Simulation summary

[PBEsol] PbFeTeO₆ in P312, trigonal: average DOS within approximately ±0.2 eV of the Fermi level = 0.383 states/eV per atom, electron spin polarization in an energy window around EF = -99.99 %, largest on-site spin moment = 1.654 Bohr magnetons
[r²SCAN] ordered Hf₀.₇₅Ti₀.₂₅TaSi in Amm2, orthorhombic, (001)-plane biaxial strain: -2%: a-axis lattice constant = 5.016 Å, cell length b = 8.676 Å, unit-cell parameter c = 8.986 Å, theoretical density = 12.05 g/cc, mean nearest-neighbor separation = 2.592 Å, d_min(Ta–first shell) = 2.604 Å
[MGGAC] Zr₂Al₄C₅ in R3̄m, rhombohedral: average DOS within approximately ±0.4 eV of the Fermi level = 0.141 states/eV per atom
[N12] BiAu₂SrF₈ in P1̄, triclinic: average DOS within approximately ±0.4 eV of the Fermi level = 0.440 states/eV per atom
[HSE06] wolframite-type TaScO₄: computed energy gap = 5.77 eV
[r²SCAN] NiCo₃Ta₂Si₆ in R3m, rhombohedral, under an applied pressure of 6 GPa: a-axis lattice constant = 3.790 Å, unit-cell parameter c = 38.78 Å, theoretical density = 7.910 g/cc, mean nearest-neighbor separation = 2.291 Å, d_min(Ni–first shell) = 2.318 Å, longest Ni bond length in the first coordination shell = 2.328 Å
[r²SCAN] Sc3C2Ge in P63/mmc, -2.25% biaxial strain in the (11-20) plane: volume = 15.2 Å³ per atom
[PBEsol] Cu₃CdBe₃S₇ in R3m, rhombohedral: average DOS within approximately ±0.4 eV of the Fermi level = 0.431 states/eV per atom